Computed values

r2SCAN+rVV10 run on polar orthorhombic (Pca21) ZrO2 with Si on 6.25% of the cation sites, on a (001) polar-phase template at +1% epitaxial strain, in its own energetically favored orientation, one Zr30Si2O64 quasirandom configuration (remark: not checked against measurements; the best-oriented polar phase is strongly distorted) finished: energy relative to the monoclinic film = 30.9 meV per formula unit
r2SCAN+rVV10 run on Si-doped antipolar orthorhombic Pbca Hf0.5Zr0.5O2 with 6.25% of the cation sites occupied by Si, on a (001) polar-phase template at 0% epitaxial strain, in its own energetically favored orientation, one Hf15Zr15Si2O64 quasirandom configuration (remark: not checked against measurements; the monoclinic phase is strongly distorted) finished: energy relative to the monoclinic film = 49.9 meV per formula unit